Compound & Symmetry & Theory & Bulk modulus [GPa] \\
\hline
TiBe & Pm-3m & r2SCAN & 130 \\